Computed values

Compound; Space group; Functional; Result
tetragonal Ba3PbHf2O9; #123; MACE-MPA-0 (machine-learned potential); energy of formation -3.0 eV per atom
Pb2Pd3Ge; R-3m; PET-MAD-S 1.6 (machine-learned potential); volume 19 Å³ per atom